DFT results

1. MgZnO2 (Pmc2₁) with 6.25% Ce substitution for Zn (1.3×10²¹ cm⁻³), ordered alloy, neutral dopants in a periodic supercell, undoped r2SCAN lattice parameters, without SOC: HSE06 on r2SCAN geometries (remark: not checked against measurements) Fermi level above the conduction band edge 1.097 eV
2. Si3Ge (P-4m2) with Bi on 1.04% of the Si sites (3.8×10²⁰ cm⁻³), ordered alloy, periodic array of neutral dopants, site beside 2 Si and 2 Ge, at the undoped r2SCAN lattice, site symmetry mm2, no spin-orbit coupling: LAK on r2SCAN geometries (remark: not checked against measurements; another form is close in energy, and other methods may prefer it) Fermi level above the conduction band edge (undoped host with as many electrons in rigid bands) 0.268 eV, density of states at the Fermi level (undoped host with as many electrons in rigid bands) 3.2e+21 per eV per cm³
3. heavily doped InGaZnO4 (R3m) in which 1.4×10²¹ bromine atoms per cm³ replace 2.78% of the oxygen atoms, Ga and Zn in separate layers, periodic neutral dopants, site beside 1 Ga and 3 Zn, undoped r2SCAN lattice, site symmetry m, no SOC: HSE06 on r2SCAN geometries (remark: not checked against measurements) Fermi level above the conduction band edge 1.373 eV
4. crystalline InAlP2 (P-4m2) with 3.4×10²⁰ cm⁻³ of Si impurities at 3.12% Al-site occupancy, ordered alloy, neutral dopants in a periodic supercell, undoped r2SCAN lattice parameters, without SOC: r2SCAN meta-GGA (remark: not checked against measurements; the sampled k-points may miss some valleys) Fermi level above the conduction band edge (undoped host with as many electrons in jellium) 0.182 eV
5. InSb (F-43m) at a substitutional Sn doping level of 4.5×10²⁰ cm⁻³ (In-site dopant fraction x = 3.12%), neutral dopants in a periodic supercell, lattice constants fixed at the undoped r2SCAN+rVV10 values, without SOC: LAK on r2SCAN geometries (remark: not checked against measurements; the sampled k-points may miss some valleys) Fermi level above the conduction band edge (undoped host with as many electrons in jellium) 0.859 eV
6. InGaZnO4 (R3m) with B on 6.25% of the Zn sites (7.7×10²⁰ cm⁻³), crystal with Ga and Zn in separate layers, periodic array of neutral dopants, at the undoped r2SCAN lattice, site symmetry m, no spin-orbit coupling: LAK on r2SCAN geometries (remark: not checked against measurements; another form is close in energy, and other methods may prefer it) Fermi level above the conduction band edge (undoped host with as many electrons in rigid bands) 0.971 eV, density of states at the Fermi level (undoped host with as many electrons in rigid bands) 1.5e+21 per eV per cm³
7. cubic BN (F-43m) with Si on 3.12% of the B sites (2.7×10²¹ cm⁻³), periodic array of neutral dopants, at the undoped r2SCAN lattice, no spin-orbit coupling: r2SCAN meta-GGA (remark: not checked against measurements) Fermi level above the conduction band edge (undoped host with as many electrons in jellium) 0.743 eV
8. hydrogen-doped P6₃mc ZnO with 1.39% substitution on the oxygen sublattice (5.9×10²⁰ dopant atoms/cm³), non-SOC calculation, ordered array of neutral impurities, host at its undoped r2SCAN lattice constants: LAK on r2SCAN geometries (remark: not checked against measurements) Fermi level above the conduction band edge (undoped host with as many electrons in jellium) 0.836 eV
9. Zn2SnO4 (P4122) with Ce at 3.1×10²¹ cm⁻³ on 12.5% of Zn sites, dopants: neutral and periodic, site neighbors: 4 O, lattice: undoped r2SCAN, SOC: off: HSE06 on r2SCAN geometries (remark: not checked against measurements) Fermi level above the conduction band edge (undoped host with as many electrons in rigid bands) 1.938 eV, density of states at the Fermi level (undoped host with as many electrons in rigid bands) 3.4e+21 per eV per cm³
10. Cl-substituted cubic SrTiO3 (Pm-3m) ([Cl] = 6.2×10²⁰ cm⁻³, 1.23% of O sites), non-SOC calculation, ordered array of neutral impurities, host at its undoped r2SCAN lattice constants: r2SCAN meta-GGA (remark: not checked against measurements; forms that distort the whole host were lower) Fermi level above the conduction band edge 0.116 eV
11. BP (F-43m) with 6.25% of the B atoms replaced by C (2.7×10²¹ cm⁻³), non-SOC calculation, ordered array of neutral impurities, host at its undoped r2SCAN lattice constants: LAK on r2SCAN geometries (remark: not checked against measurements; the Fermi level is uncertain) Fermi level above the conduction band edge 0.445 eV
12. wurtzite-structure CdS (P6₃mc) with an I concentration of 1.2×10²¹ cm⁻³, i.e. 6.25% of the S replaced, neutral dopants in a periodic supercell, lattice constants fixed at the undoped r2SCAN+rVV10 values, without SOC: LAK on r2SCAN geometries (remark: not checked against measurements) Fermi level above the conduction band edge (undoped host with as many electrons in jellium) 1.286 eV